{"compound": "isolated Mo adatom on Mo(110) with 0.25 ML of Sn substituted into the surface layer", "method": "transition-state theory on r2SCAN+rVV10", "remark": "not checked against measurements; the added element's arrangement is assumed", "rate constant k_hop(25 °C) per path, easiest direction [s⁻¹]": 5e-14, "rate constant k_hop(100 °C) per path, easiest direction [s⁻¹]": 8e-09, "rate constant k_hop(250 °C) per path, easiest direction [s⁻¹]": 0.0069, "rate constant k_hop(400 °C) per path, easiest direction [s⁻¹]": 13}
{"compound": "isolated Ru adatom on a pseudomorphic Ir monolayer on Cu(111)", "method": "transition-state theory on RPBE", "remark": "not checked against measurements; functionals disagree on its spin; the added element's arrangement is assumed; the prefactor is assumed, and may be tenfold off", "rate constant k_hop(25 °C) per path, easiest direction [s⁻¹]": 1.2e+07, "rate constant k_hop(100 °C) per path, easiest direction [s⁻¹]": 2.1e+08, "rate constant k_hop(250 °C) per path, easiest direction [s⁻¹]": 5.9e+09, "rate constant k_hop(400 °C) per path, easiest direction [s⁻¹]": 4.1e+10}
{"compound": "one adsorbed Mo atom on a (0001)-oriented Ru substrate compressed by 3% along both in-plane directions", "method": "transition-state theory on RPBE with r2SCAN+rVV10's prefactor", "remark": "not checked against measurements", "rate constant k_hop(25 °C) per path, easiest direction [s⁻¹]": 4700, "rate constant k_hop(100 °C) per path, easiest direction [s⁻¹]": 280000, "rate constant k_hop(250 °C) per path, easiest direction [s⁻¹]": 2.9e+07, "rate constant k_hop(400 °C) per path, easiest direction [s⁻¹]": 3.8e+08}
{"compound": "single Mo adatom on monolayer MoSe2", "method": "transition-state theory on r2SCAN+rVV10", "remark": "this method missed its lab check on barriers; functionals disagree on its spin; only a scale, as the barrier is under 3 kT", "rate constant k_hop(400 °C) per path, easiest direction [s⁻¹]": 2.1e+11}